DFT results

Y2AgAuTe (P-6m2), external pressure of 6 GPa by HSE06 -> computed E_gap 0.00 eV
MnHgCl2 (C2/m), +2.4% biaxial strain in the (010) plane, other dimensions held by SOGGA11-X -> computed E_gap 3.63 eV